DFT results

compound; symmetry; method; remark; energy difference ΔE with respect to the zincblende phase [meV atom⁻¹]
6H-silicon carbide; P63mc; GFN1-xTB (tight binding); -; 14.23
wurtzite boron phosphide; P63mc; PBE; doubtful: it includes the strain energy of another functional's geometry; 12.77
ZnS; P63/mmc; PET-OMAD-S (machine-learned potential); -; 293.5
wurtzite ZnSe; P63mc; PBEsol; -; 4.56